The recoil ejection of NH3 from the surface of H-modified TiN(100) (8.4 H nm⁻² added to the bare surface) (entire NH3 fragment knocked perpendicularly away from the surface, initially held by 1 N–Ti bond with its N atom 0.65 Å lower than the highest atom, lateral cell area 0.71 nm², 0 K) was studied in r2SCAN molecular dynamics (remark: not checked against measurements; may be off, as the trajectory didn't conserve energy well), where its residual outward E_trans of escaped NH3 (est., E_recoil = 1.492 eV) equals 0.02 eV.